Calculations on a substitutional Al impurity at the Zn site (AlZn) (site 1 of 3) in La2 Mg1 Si3 Zn4 (No. 21) (1-in-12 replacement) with PET-OMAD-S (machine-learned potential) yield an energy of substitution of 0.19 eV.
With DFT-r2SCAN, we obtain for a substitutional Al impurity at the Pt site (AlPt) in Cu3Au-type Pt3In (1-in-24 replacement) an energy of substitution of -1.75 eV.
Calculations on a substitutional H impurity at the O site (HO) (4-fold site) in O5 Ti4 (No. 87) (1-in-20 replacement) with DFT-HSE06 yield an energy of substitution of 5.52 eV.
With DFT-HSE06, we obtain for V substituting for Sn in BeAg2SnS4 (I-4) (1 in 4) (remark: doubtful: it includes the strain energy of another functional's geometry) an energy of substitution of -1.31 eV.
Calculations on S substituting for As (site 3 of 3) in In6AlPAs6 (Imm2) (1 in 12) with r2SCAN+D4 yield an energy of substitution of 0.04 eV.
Calculations on Cd substituting for Ca in CaMgY2 (P4mm) (1 in 8) with r2SCAN+SOC (remark: doubtful: it includes the strain energy of another functional's geometry) yield an energy of substitution of -0.37 eV.
Calculations on a substitutional Zn impurity at the Al site (ZnAl) in Al1 Mo3 Nb3 Pt1 (No. 146) (1-in-4 replacement) with DFT-HSE06 yield an energy of substitution of 1.11 eV.
Calculations on Ca substituting for Ti in beta-Al2TiO5 (Cmcm) (1 in 6) with DFT-HSE06 (remark: doubtful: it includes the strain energy of another functional's geometry) yield an energy of substitution of 5.95 eV.
With HSE06+D3(BJ), we obtain for Sn substituting for As (next to 3 Se) in As2SSe2 (P-1) (1 in 12) (remark: doubtful: it includes the strain energy of another functional's geometry) an energy of substitution of -0.23 eV.
Calculations on a substitutional Na impurity at the Ir site (NaIr) in Ca5 Ir3 O12 (No. 189) (1-in-6 replacement) with DFT-PBEsol yield an energy of substitution of 1.50 eV.
Calculations on a substitutional Sr impurity at the Ba site (SrBa) in As2 Ba1 O8 Zr1 (No. 12) (1-in-4 replacement) with DFT-r2SCAN yield an energy of substitution of 0.30 eV.
With DFT-HSE06, we obtain for a substitutional Sn impurity at the Ti site (SnTi) in L12 TiAl3 (1-in-8 replacement) an energy of substitution of 3.52 eV.
With rMS-RPBEl, we obtain for a substitutional Te impurity at the As site (TeAs) in Ag2 As1 Ba2 Sb1 (No. 187) (1-in-4 replacement) an energy of substitution of -0.22 eV.
With DFT-HSE06, we obtain for a substitutional As impurity at the Si site (AsSi) (site 1 of 2) in Au1 Ca1 Si3 Sr1 (No. 69) (1-in-12 replacement) an energy of substitution of -0.19 eV.
With PET-OMAD-S (machine-learned potential), we obtain for Zr substituting for Ag in L12 Pt3Ag (Pm-3m) (1 in 8) an energy of substitution of -4.77 eV.
With DFT-r2SCAN, we obtain for B substituting for C in SnSi3CGe3 (Pmm2) (1 in 4) an energy of substitution of -1.06 eV.